First-principles data

Task: estimate the PBEsol result for NaLaTi2O6 (P4/mmm) (remark: doubtful).
Answer: directionally averaged hole effective mass (harmonic mean) 1.395 m_0

Q: What does r2SCAN+rVV10 give for VCrP (P-31m)?
A: The volume is 14.0 Å³ per atom.